DFT results

We ran DFT-r2SCAN on an O atom (bonded to 1 In and 2 Ga; 3.11 Å from the defect) at an O vacancy (charge 0; the missing O was bonded to 2 In and 1 Ga; nearest metals Ga at 1.6 Å, In at 1.7 Å, In at 2.2 Å, Zn at 2.7 Å and Ga at 2.7 Å) in In-Ga-Zn oxide (amorphous, 1:3:2 metal atomic ratio) (remark: not checked against measurements; a learned potential made the glass; with the core hole its sign may differ) and found that its O 1s binding energy shift without final-state effects, relative to the O average in the defect-free film is 0.23 eV and its ΔE_B(O 1s, initial state) with respect to the same site in the defect-free cell is 0.08 eV. We ran r2SCAN+rVV10 on the band of the antisymmetric C-H stretch of CH3 bonded to Si (4 modes per cell) at the reacting site after the step O-H* + SiMe2(NMe2)2 → O-SiMe2(NMe2)* + HNMe2 on hydroxylated α-cristobalite SiO2(101) (single silanols, 4.9 OH/nm²) (1.6 nm² cell) (remark: not checked against measurements; the product may have lower forms) and found that its absolute IR intensity A per cell (E-field perpendicular to the surface) is 8.7 km/mol. We ran rev-vdW-DF2 on the reaction CHOH* → HCO* + H* on Ru/Si-terminated CsCl-type RuSi(110) (remark: this method missed its lab check) and found that its forward activation barrier from the adsorbed reactant is 0.55 eV. We ran rev-vdW-DF2 on a single Cu adatom on bare rutile TiO2(110) (remark: the same calculation in r2SCAN+rVV10 missed its lab check on barriers; depends on the slab's thickness) and found that its lowest-barrier direction's hop activation energy is 0.540 eV and its ΔE_hop, second easiest direction is 1.201 eV. When one Re atom on free-standing graphene with a divacancy whose 4 rim atoms are replaced by O is calculated with RPBE on r2SCAN+rVV10 geometries (remark: the same calculation in r2SCAN+rVV10 missed its lab check; a second code binds it more weakly; a lower state that displaces an atom of the sheet isn't counted), the −ΔE_ads at the most stable site, relative to the free atom is 1.66 eV. We ran rev-vdW-DF2 on the elementary step CHOH* → COH* + H* at the Al/Ir-terminated (110) surface of IrAl (remark: not checked against measurements) and found that its reaction energy at infinite separation of the adsorbed species is -0.24 eV. We ran DFT (LDA) on rocksalt MgO with 1 Mg replaced by Sr in a supercell of 16 formula units (stress-free) (remark: not checked against measurements) and found that its energy relative to 0.937 rock-salt MgO + 0.063 rock-salt SrO is 148.1 meV per formula unit. When the reaction TeF2(g) → TeF(g) + F(g) is calculated with B2GP-PLYP-D3(BJ)//ωB97X-D3(BJ) (remark: not checked against measurements), the ΔE_diss(0 K) is 3.58 eV. We ran transition-state theory on r2SCAN+rVV10 on the reaction Si2H6(g) → SiH3* + SiH3* (dissociative adsorption) at the two atoms of one dimer (bare Ge and bare Ge) on hydrogen-passivated (2×1) reconstruction of the silicon (001) surface, outside the reaction site (2.36 nm² cell) (remark: this method missed its lab check on barriers) and found that its lg(k/s⁻¹), adsorbed state → TS, at 800 °C is 8.5 and its lg(k/s⁻¹), adsorbed state → TS, at 1000 °C is 9.1. We ran PW6B95-D3(BJ)//ωB97X-D3(BJ) on the insertion SnCl4(g) + SiH2(g) → Sn(SiH2Cl)Cl3(g) and found that its heat of reaction ΔH at 298 K is -281.4 kJ mol⁻¹. When the gas-phase dissociative ionization e⁻ + MgMeCl → MgCl⁺ + CH3 + 2 e⁻ is calculated with r2SCAN-D4//ωB97X-D3(BJ) (remark: not checked against measurements), the E_th (thermochemical, 0 K) is 10.24 eV. When gaseous BH2(OSiMe3) is calculated with PBE0-D3(BJ), the B-H internuclear separation (center-ligand) is 1.200 angstrom, the B-O internuclear separation (center-ligand) is 1.339 angstrom, the IAO charge on the central B is 0.17 e and the QTAIM charge on the central B is 2.06 e.